Simulation summary

- NaGdGa4 (P-6m2), (0001) face: r2SCAN surface energy 0.7 J/m²